DFT results

Calculations on an extra Ir atom in amorphous Si3N4 (charge +2, Fermi level at mid-gap, mean over cells' lowest sites) with r2SCAN+rVV10 on r2SCAN geometries (remark: not checked against measurements; a learned potential made the glass; the guest binds to a flaw of the glass in some cells) yield an insertion energy relative to bulk Ir of 4.32 eV and a solution energy relative to an isolated Ir atom of -3.25 eV.